HSE06 predicts that a silicon dangling bond with three silicon neighbors after chlorine addition, close to the interface of HfO<sub>2</sub> with Si(001) (in the silicon, 0.6 Å away from interface 1 with HfO<sub>2</sub>, top (001) face) (remark: one site in one model; a nearby site is lower; a lower state of another sort isn't counted; the site was built around H, so may be tight; a lower structure may be missing; not checked against measurements) has a binding energy referenced to a single Cl atom in vacuum (p-type limit with E<sub>F</sub> at the Si VBM, positive for exothermic binding) of 2.99 eV.
r²SCAN gives interstitial H complexed with a Si atom occupying a Zr lattice site in monoclinic ZrO<sub>2</sub> in P2<sub>1</sub>/c (charge -1, C1 symmetry, atom: the defect's Si, with 1 H, 3 O and 1 Zr as neighbours) an on-site force constant along the stiffest axis (all other atoms fixed) of 50.1 eV/Å², an on-site force constant along the intermediate principal axis (all other atoms fixed) of 42.1 eV/Å² and a lowest eigenvalue of the single-atom Hessian (all other atoms frozen) of 34.0 eV/Å².
ωB97M-V//r²SCAN+rVV10 gives the etch reaction CoCl2(s) + 2 H(Me2amd)(g) → Co(Me2amd)2(g) + 2 HCl(g) (Me2amd = N,N'-dimethylacetamidinate) of bulk CoCl2 in R-3m (remark: only r2SCAN+rVV10 has a lab check's verdict; another spin state is close in energy) an overall reaction energy per atom removed of 3.34 eV.
rev-vdW-DF2 gives the band of the wag of H bonded to two Ga (mixed with the bend of GaH bonded to three N; one mode per cell) at the reacting site after the step H2(g) → H* + H* (at an adatom and the nearest rest atom (bare Ga and bare Ga)) on clean GaN(0001)-2×2 with Ga adatoms (simulation cell of 1.0 nm²) (remark: the product may have lower forms; less sure, as it couples to atoms that were held) a harmonic frequency ω of 583 cm^-1.
r²SCAN predicts that t-ZrO<sub>2</sub>:In (P42/nmc) with 6.25% In on the cation sublattice and 1.56% charge-compensating V_O on the O sublattice (polar-phase (001) in-plane lattice, ε<sub>∥</sub> = 0%, this phase in its lowest-energy epitaxial orientation, single quasirandom Zr<sub>30</sub>In<sub>2</sub>O<sub>63</sub> supercell) (remark: the same calculation in r2SCAN+rVV10 missed its lab check) has a tr(ε^S)/3 (static, relative) of 56.2, an ε<sub>⊥</sub> at constant strain (4-fold axis in-plane) of 78.7, a smallest principal value of ε<sub>r</sub>^S (static) of 18.7, an ε<sub>2</sub>^S (static, ε<sub>1</sub>^S ≤ ε<sub>2</sub>^S ≤ ε<sub>3</sub>^S, principal values) of 68.4 and a highest principal static relative permittivity at constant strain of 81.5.
r²SCAN+rVV10//rev-vdW-DF2 predicts that SiH<sub>2</sub>F<sub>2</sub>* → SiH<sub>2</sub>F* + F* on the Mo/Si-terminated (110) surface of tetragonal MoSi<sub>2</sub> (remark: the same calculation in rev-vdW-DF2 missed its lab check; it probably has a faster way to split) has an energy barrier for the surface reaction from the adsorbed initial state of 0.94 eV and an E<sub>a</sub>,app (from the gas-phase reactant) of -0.50 eV.
RPBE on r²SCAN geometries gives Ti on Ru's site in amorphous Ru70Ta30 (mean over sites) (remark: the same calculation in r2SCAN missed its lab check; a learned potential made the glass; only 2 sites gave a value; sites were chosen for an easy hop of the host's atom) a vacancy-mechanism activation energy referenced to Ru self-diffusion, ΔE<sub>m</sub> − E<sub>b</sub> with E<sub>b</sub> positive for attraction of -0.64 eV.
r²SCAN on r²SCAN+rVV10 geometries gives a C atom (in C14H17Ru; bonded to H and 2 C, and to Ir of the surface; one of 2 alike) of reacted Ru(EtCp)2 (split into C14H17Ru (on Ir) and H (on Ir)) on adsorbate-free Ir (111) facet (surface concentration Γ = 0.98 nm⁻²) (remark: other products may be lower) a net Bader charge of the carbon atom in the ground state of -0.07 e, an atoms-in-molecules (AIM) charge on C with the core vacancy present and its charge counted of -1.16 e, a Bader electron gain ΔN of the adsorbate in response to core ionization (overestimates the transferred charge) of 0.96 and a highest minus lowest initial-state C 1s core-level shift (CLS) among like atoms of 0.25 eV.
rev-vdW-DF2 + harmonic transition-state theory gives inward oxygen diffusion at TaSi<sub>2</sub>(10-12) (Si-terminated) (O at 1.0 at./nm², from its strongest binding site on the surface to its strongest within 2.15 Å below it) (remark: not checked against measurements; a lower route may have been missed) a log10 of the rate coefficient in 1/s at 200 °C of -20.5, a log10 of the rate coefficient in 1/s at 300 °C of -14.7 and a log10 of the rate coefficient in 1/s at 400 °C of -10.6.
HSE06 on r²SCAN geometries gives an In atom (bonded to 6 O; 3.29 Å from the defect) at interstitial H (charge -1; as a hydroxyl; nearest metals In at 2.6 Å, In at 2.7 Å, In at 3.0 Å, In at 3.2 Å and In at 3.2 Å) in amorphous In2O3 (remark: such values missed their lab check, which had only other elements; a learned potential made the glass; it may ionize in a larger cell; metals trap two of the electrons, and in HSE06 such forms are almost never as stable as charge +1; includes a lasting rearrangement of the glass) a ¹¹⁵In C_Q of 276 MHz.
LAK on r²SCAN geometries gives an In atom (neighbours O at 2.08, 2.12, 2.14, 2.17 and 2.18 Å; nearest metal Zn at 3.05 Å; 5.16 Å from the defect) at an O vacancy (charge +1; the missing O was bonded to 3 Zn; nearest metals Zn at 1.7 Å, Zn at 1.8 Å, Zn at 2.1 Å, Zn at 2.9 Å and Zn at 3.2 Å) in amorphous oxide of In and Zn in the atomic ratio 1:2 (remark: not checked against measurements; a learned potential made the glass; it may ionize in a larger cell; the isotropic part lacks core polarization; this form is never the stable one in HSE06) a ¹¹⁵In hyperfine tensor average (A<sub>xx</sub> + A<sub>yy</sub> + A<sub>zz</sub>)/3 of 86.0 MHz, a smallest-magnitude principal value of the ¹¹⁵In hyperfine tensor of 82.0 MHz, an A<sub>mid</sub>(¹¹⁵In) (hyperfine principal value of intermediate magnitude) of 82.0 MHz and a largest-magnitude eigenvalue of the In-115 hyperfine matrix of 93.0 MHz.
HSE06 ΔSCF on r²SCAN+rVV10 geometries predicts that an N atom (in C6H20HfN3O3Zr; bonded to 2 C and Zr; one of 3 alike) of the adsorbed product of the step Hf-O-H* + Zr(NMe2)4 → Hf-O-Zr(NMe2)3* + HNMe2 (earlier: HfCl4 binds at O-H and loses Cl as HCl, then H2O replaces the grafted group's Cl with OH, releasing HCl (three times)) on α-cristobalite SiO2(101) with 4.9 single silanols per nm² (coverage 0.61 per nm²) (remark: not checked against measurements; the product may have lower forms) has a N 1s CLS (reference: N coordinated to 2 C and 1 Zr in a free Zr(NMe2)4 molecule) of 0.12 eV.
RPBE-D3//r²SCAN+rVV10 gives BuOH adsorbed on amorphous Si3N4 with 4.3 NH2 and 4.3 NH per nm² (molecular adsorption, coverage 0.86 nm⁻²) (remark: not checked against measurements; one small patch, and a learned potential made the glass; the surface is metastable, as it has a lower form) an adsorption energy E<sub>ads</sub> (negative = exothermic) of -0.98 eV.
r²SCAN+rVV10 predicts that an MFM capacitor at V = 0 (film: Pca21 Hf<sub>0.5</sub>Zr<sub>0.5</sub>O<sub>2</sub> (001), both electrodes: Mo (110)) (8 cation planes thick, ordered alloy, bcc Mo strained to fit the film, abrupt single-domain model, polarization counted from cubic fluorite, with Ta in place of all the outermost cations and 1/2 O added for each outermost cation at its top interface, polarized away from the top interface, planes counted from the interface that the polarization points away from) (remark: not checked against measurements) has a cation–anion polar displacement along the film normal in cation plane 1 of -0.07 Å, a cation–anion polar displacement along the film normal in cation plane 2 of 0.24 Å, a cation–anion polar displacement along the film normal in cation plane 3 of 0.25 Å, a cation–anion polar displacement along the film normal in cation plane 4 of 0.26 Å, a cation–anion polar displacement along the film normal in cation plane 5 of 0.27 Å and a cation–anion polar displacement along the film normal in cation plane 6 of 0.27 Å.
r²SCAN predicts that Pt on Si's site next to Sn on Si's site in diamond cubic Si in Fd-3m (net spin 0 μB at charge 0 and 1 μB at charge -1) (remark: the spin is unsure; such values missed their lab check) has an emission linewidth at 0 K for hole capture by the -1 charge state of 0.09 eV.
r²SCAN gives As on O's site in monoclinic HfO2 in P21/c (on the O site with 4 Hf neighbours at a mean 2.20 Å, net spin 1 μB at charge +4 and 0 μB at charge +3) (remark: it has rearranged away from the named sites; one charge is never the lowest (negative U); such values missed their lab check) a relaxation energy in charge state +4, from the equilibrium geometry of charge state +3 of 0.81 eV, a mean number of phonons emitted (Huang–Rhys factor) on relaxing in charge state +4 from the charge +3 geometry of 22, an effective vibrational quantum ħΩ at charge +4 along the generalized coordinate Q between charge states +4 and +3 of 28 meV, a relaxation energy in charge state +3, from the equilibrium geometry of charge state +4 of 0.87 eV, a mean number of phonons emitted (Huang–Rhys factor) on relaxing in charge state +3 from the charge +4 geometry of 23 and an effective vibrational quantum ħΩ at charge +3 along the generalized coordinate Q between charge states +4 and +3 of 29 meV.